Simulation summary

| formula | space group | case | method | result |
|---|---|---|---|---|
| Al₂As₃Ga₂Sb | #42 | +5.4% shear strain between [001] and [010] | GGA-PBEsol | average electron effective mass 0.13 mₑ |
| LiNb₂O₅ | #59 | - | PBE+D3(BJ) | electronic DOS in a window of about ±0.4 eV centered on the Fermi energy 0.119 states/eV per atom |